PBEsol predicts that a vanadium-for-Ni substitution in L12 Ni₃Sn (1 in every 24 substituted) has a density of electronic states g(E) within roughly 0.4 eV on either side of the Fermi level of 0.736 states/eV per atom, a spin polarisation in the vicinity of the Fermi level of 2.23 %, a net spin magnetic moment per cell of 2.122 μ_B and a largest local spin magnetic moment μ_spin of 0.994 μ_B.